Relaxed structures from a DFT study of the etch step *InF + HF(g) → *InF-F + H (on 1 O) (HF splitting its H-F bond) on fluorinated bixbyite In2O3(111), with 3.4 bridging F per nm²

They can include metastable forms, forms that only their symmetry keeps from distorting, and reference structures, such as a clean host or a free molecule. Many lattices were held, and may come from another functional. Learned potentials proposed many of the starting structures, and made any amorphous part.

A slab (13 F, 1 H, 48 In and 66 O atoms), relaxed in r2SCAN+rVV10 with the first 43 atoms held:
128
Lattice="14.3236 0 0 -7.1618 12.4046 0 0 0 25" pbc="T T F"
F 4.151 0.143 6.001
F 12.12 3.526 6
F 5.206 8.733 6
F -0.077 6.39 6.285
F 1.662 9.144 6.285
F -1.592 9.274 6.285
O 3.451 6.006 6.653
O -3.689 6.41 6.653
O 0.23 12.391 6.653
O 8.844 3.03 6.839
O 5.36 3.228 6.839
O 7.274 6.145 6.839
O 10.521 0.148 6.889
O 2.026 3.216 6.889
O 8.93 9.039 6.889
In -1.907 5.341 7.19
In 3.485 8.084 7.189
In -1.586 11.382 7.19
In 3.672 1.929 7.34
In 7.034 1.99 7.258
In 10.812 2.217 7.339
In 9.079 5.097 7.258
In 5.366 5.315 7.258
In 6.993 8.256 7.339
In -0.003 8.269 7.433
In 1.715 5.209 7.535
In -3.512 8.311 7.536
In 1.789 11.287 7.535
In 0.351 2.24 7.654
In -5.401 10.977 7.654
In 5.042 11.591 7.654
O 1.878 0.639 7.798
O 12.827 1.309 7.797
O 6.772 10.455 7.797
O -0.246 4.362 8.107
O 3.502 10.012 8.106
O -3.265 10.432 8.107
O 5.278 0.785 8.201
O 11.001 4.179 8.202
O 5.2 7.438 8.201
O -1.668 7.31 8.318
O 1.661 7.307 8.317
O -0.001 10.191 8.318
O 7.313 2.254 9.332
O 5.472 4.962 9.345
O 8.732 5.245 9.351
O 10.543 1.838 9.533
O 3.488 2.353 9.54
O 7.464 8.216 9.574
O 1.944 4.877 9.712
O -3.916 8.281 9.738
O 1.964 11.643 9.712
O 0.29 2.018 9.83
O -5.566 11.142 9.838
O 5.255 11.65 9.835
In 12.532 1.354 10.146
In 6.873 10.189 10.149
In 2.064 0.876 10.157
In 5.421 1.297 10.215
In 10.487 4.041 10.206
In 5.585 7.07 10.219
In 0.003 4.137 10.316
In -3.582 10.338 10.321
In 3.564 10.334 10.316
In 7.182 4.149 10.383
In 8.748 1.199 10.477
In 3.838 4.227 10.48
In 1.789 6.921 10.48
In -2.066 7.391 10.494
In 0.263 10.485 10.478
In 8.915 6.999 10.585
O -0.3 6.249 10.796
O 1.884 9.023 10.798
O -1.609 9.526 10.8
O -1.93 3.395 10.934
O 5.171 9.043 10.934
O -3.261 12.38 10.942
O 6.865 0.041 11.136
O 3.778 6.431 11.143
O 10.832 5.912 11.162
O 5.618 3.054 11.398
O 8.891 3.31 11.393
O 7.043 6.068 11.428
O 12.627 0.947 12.287
O 1.655 0.997 12.288
O 7.134 10.507 12.296
O 9.103 0.823 12.485
O 0.28 3.918 12.495
O 3.353 4.085 12.486
O -3.914 10.218 12.514
O 3.606 10.657 12.524
O 9.139 7.488 12.676
O 1.492 6.962 12.827
O 0.358 10.198 12.84
O -1.888 7.602 12.86
In -0.334 6.014 12.992
In 2.087 9.081 12.998
In -1.784 9.672 12.989
In -1.688 3.014 13.106
In 5.32 9.399 13.105
In -3.678 12.35 13.122
In -0.019 0.035 13.155
In 3.507 6.051 13.35
In 0.145 12.389 13.345
In 1.904 2.928 13.444
In 10.681 6.152 13.357
In 8.653 9.392 13.432
In 10.824 0.166 13.472
In 8.937 2.897 13.48
In 5.24 3.161 13.486
In 7.285 6.273 13.528
O -1.952 4.977 13.784
O 3.761 8.131 13.796
O -1.798 11.602 13.777
O 7.028 2.077 13.915
O 8.923 4.972 13.886
O 5.465 5.233 13.923
O 3.66 1.841 14.033
O 10.888 2.232 14.028
O 6.873 8.305 13.981
F 0.014 1.912 14.331
F -5.584 11.537 14.308
F 5.483 11.511 14.335
F 2.154 4.766 14.648
F 1.936 11.878 14.662
F -4.555 9.137 15.222
F -3.614 7.073 15.321
H -4.069 8.07 15.333
